When a Cl atom (in Cl4Ta; bonded to Ta; accepting an H bond from O) of the adsorbed product of the step O-H* + TaCl5 → O-TaCl4* + HCl on non-crystalline HfO2 carrying 6.7 OH per nm² of surface (0.84 nm⁻² coverage) is calculated with PBEsol ΔSCF on r2SCAN+rVV10 geometries (remark: its lab check passed, but had no case like this; one small patch, and a learned potential made the glass; the product may have lower forms), the core-level Cl 2p3/2 binding energy (from the vacuum level of the adsorbate-free surface, calibrated to one measured line) is 202.73 eV.